Formula, Space group, System, Theory, Remark, Isotropic ⁷³Ge hyperfine constant [MHz], ⁷³Ge axial hyperfine parameter b (defined by A∥ = a + 2b) [MHz]
rutile germanium(IV) oxide, -, "Y_Ge center, charge 0, spin 1/2, about Cs symmetry, nucleus: Ge with 6 O at 1.83 to 1.96 Å, 1.96 Å from the atom with the most spin", HSE06, the isotropic part lacks core polarization, 6.59, 0.17
diamond-cubic germanium, Fd-3m, "Hg_Ge center, at the measured lattice, charge 0, spin 1, about C3v symmetry, nucleus: Ge with 4 Ge at 2.42 to 2.45 Å, 4.1 Å from the atom with the most spin, mean of 3 alike", r2SCAN on HSE06 geometries, the ground state is unsure; probably depends on the cell's size; sensitive to the k-mesh; the isotropic part lacks core polarization, 0.33, -0.23
zinc-blende SiGe, F-43m, "Hg on Si's site, an ordered alloy, charge 0, spin 1, about C3v symmetry, nucleus: Ge with 3 Si at 2.37 Å and 1 Hg at 2.49 Å, 4.23 Å from the atom with the most spin", HSE06, the ground state is unsure; the isotropic part lacks core polarization, 6.50, 0.49
wurtzite gallium mononitride, -, "nearest-neighbor Fe_Ga–Ge_Ga pair, charge +1, spin 5/2, about Cs symmetry, nucleus: Ge with 4 N at 1.88 Å, part of the defect, 3.2 Å from the atom with the most spin", r2SCAN on HSE06 geometries, the isotropic part lacks core polarization, -1.25, -0.14
zincblende indium monophosphide, F-43m, "Ge_P center, charge 0, spin 1/2, about C1 symmetry, nucleus: Ge with 4 In at 2.57 to 2.70 Å, part of the defect and with the most spin", HSE06, sensitive to the k-mesh; the isotropic part lacks core polarization, 8.19, -16.8
C-type yttrium sesquioxide, -, "nearest-neighbor Ca_Y–Ge_Y pair, charge +2, spin 1, on the Y site with 6 O at a mean 2.28 Å and the Y site with 6 O at a mean 2.28 Å, about C1 symmetry, nucleus: Ge with 4 O at 1.78 to 1.80 Å, part of the defect, 2.91 Å from the atom with the most spin", HSE06, the isotropic part lacks core polarization, 0.99, -0.03
alpha-quartz silicon(IV) oxide, -, "nearest-neighbor Ge_Si–Cu_i pair, charge 0, spin 1/2, about C1 symmetry, nucleus: Ge with 4 O at 1.76 to 2.09 Å and 1 Cu at 2.33 Å, part of the defect, 2.33 Å from the atom with the most spin", HSE06, this charge is never the stable one; the isotropic part lacks core polarization, -439, -10.4